crystal  space group  method  lowest Γ-point phonon frequency excluding acoustic modes (imaginary reported as negative) [cm-1]  photon energy at which the absorption coefficient reaches 10 μm⁻¹ [eV]  optical reflectance for 589 nm light [%]  refractive index at 589 nm  absorption index k at 589 nm  refractive index at 193 nm
cadmium metastannate  R-3c  PBEsol  -85.80  2.788  17.64  2.411  0.273  2.072